Computed values

Within DFT (LDA), Pb2SSe (space group R-3m) (remark: doubtful: it includes the strain energy of another functional's geometry) is found to have a formation energy from the elements of -0.6 eV per atom.

TaMoC2 (space group No. 187) was studied in DFT (r2SCAN), where its formation energy from the elements equals -0.3 eV per atom.

Fe5Co4Ni (space group No. 65) was studied in DFT (LDA) (remark: doubtful: it includes the strain energy of another functional's geometry), where its formation energy from the elements equals 0.0 eV per atom.

Within DFT-PBEsol, CoPdGe2 (space group No. 4) is found to have a formation energy from the elements of -0.3 eV per atom.

Within r2SCAN+SOC, NbWSe4 (space group No. 8) (remark: doubtful: it includes the strain energy of another functional's geometry) is found to have a formation energy from the elements of -0.8 eV per atom.

epsilon-Au3In was studied in DFT-PBE (remark: doubtful: it includes the strain energy of another functional's geometry), where its formation energy from the elements equals -0.1 eV per atom.

W2MoSi6 (space group No. 21) was studied in DFT (r2SCAN) (remark: doubtful: it includes the strain energy of another functional's geometry), where its formation energy from the elements equals -0.3 eV per atom.

Within DFT (r2SCAN), Mg2Zn4S3Te3 (space group No. 8) is found to have a formation energy from the elements of -0.9 eV per atom.

Within rSCAN, LaScNb2O8 (space group No. 82) is found to have a formation energy from the elements of -3.4 eV per atom.

Within DFT-PBE, PdSb2 (space group Pa-3) (remark: doubtful: it includes the strain energy of another functional's geometry) is found to have a formation energy from the elements of -0.3 eV per atom.

Within TPSS, CaTi2O4 (space group No. 63) (remark: doubtful: it includes the strain energy of another functional's geometry) is found to have a formation energy from the elements of -3.0 eV per atom.

Within DFT-PBEsol, a sheet of Al3GaTe2Se2 is found to have a formation energy from the elements of -0.4 eV per atom.

ScBiSb2Te6 (space group No. 6) was studied in PBE+D3(BJ), where its formation energy from the elements equals -0.4 eV per atom.

Within DFT-PBEsol, Si3GeCSn (space group P1) is found to have a formation energy from the elements of 0.2 eV per atom.

Within DFT-PBE, ordered Sr0.5Ca0.5Br1.5Cl0.5 (space group No. 160) is found to have a formation energy from the elements of -2.2 eV per atom.

Within PBE+D3, LiGaAsI (space group No. 160) (remark: doubtful: it includes the strain energy of another functional's geometry) is found to have a formation energy from the elements of -0.8 eV per atom.

ordered Ge0.5Sn2Si0.5N4 (space group No. 6) was studied in MACE-MPA-0 (machine-learned potential), where its formation energy from the elements equals 0.0 eV per atom.

Sn3Ge6SeS5Te3 (space group P31m) was studied in DFT (LDA) (remark: doubtful: it includes the strain energy of another functional's geometry), where its formation energy from the elements equals -0.2 eV per atom.

NaCl-type magnesium selenide was studied in rSCAN, where its formation energy from the elements equals -1.5 eV per atom. Measurements on MgSe (Fm-3m) find a formation enthalpy of -272 kJ/mol (NaCl type (B1), 298 K).

CoNiAl2 (space group No. 123) was studied in MACE-MPA-0 (machine-learned potential), where its formation energy from the elements equals -0.6 eV per atom.

Within MACE-MPA-0 (machine-learned potential), K2AuBi (space group Cmcm) is found to have a formation energy from the elements of -0.4 eV per atom.

GeBiSbTe4 (space group No. 160) was studied in PET-OMat-S (machine-learned potential) (remark: doubtful: it includes the strain energy of another functional's geometry), where its formation energy from the elements equals -0.1 eV per atom.

Within DFT (LDA), SrHfBiSb5 (space group P4/mmm) is found to have a formation energy from the elements of -0.3 eV per atom.

Within rev-vdW-DF2, a 2D sheet of Ta2PdS6 (space group No. 12) (layer number N = 1) is found to have a formation energy from the elements of -1.0 eV per atom.